{"formula": "V5C2", "sg": "C2/m", "case": "(152) surface", "xc": "r²SCAN", "work function Φ [eV]": 4.05}
{"formula": "Nd5Te7", "sg": "C2/m", "case": "(20-3) surface", "xc": "r2SCAN+rVV10", "work function Φ [eV]": 4.12}
{"formula": "orthorhombic V2IrB2", "sg": "Pnnm, #58", "case": "(221) surface", "xc": "r²SCAN", "work function Φ [eV]": 4.89}
{"formula": "tetragonal ThIr2Si2", "sg": "P4/nmm, #129", "case": "(111) surface", "xc": "r²SCAN", "work function Φ [eV]": 4.25}
{"formula": "tetragonal Ca2Eu2In2N", "sg": "I41/amd, #141", "case": "(001) surface", "xc": "r²SCAN", "work function Φ [eV]": 3.23}
{"formula": "orthorhombic Y2Ni2Cu", "sg": "Immm, #71", "case": "(013) surface, no spin", "xc": "PBEsol", "work function Φ [eV]": 3.30}
{"formula": "rhombohedral Fe6Ga", "sg": "R-3m, #166", "case": "(11-20) surface", "xc": "r²SCAN", "work function Φ [eV]": 4.73}
{"formula": "L10 PtZn", "case": "(102) surface", "xc": "r²SCAN", "work function Φ [eV]": 4.68}
{"formula": "CrB-type tantalum monoboride", "case": "(150) surface", "xc": "r²SCAN", "work function Φ [eV]": 4.62, "lab value": "TaB (Cmcm): work function 2.89 eV"}
{"formula": "orthorhombic NbRhSi", "sg": "Pnma, #62", "case": "(210) surface", "xc": "r2SCAN+rVV10", "work function Φ [eV]": 4.71}
{"formula": "Ti6Ge5", "sg": "Ibam", "case": "(010) surface", "xc": "PBEsol", "work function Φ [eV]": 4.45}
{"formula": "Mo5GeB2", "sg": "I4/mcm", "case": "(001) surface", "xc": "r²SCAN", "work function Φ [eV]": 4.51}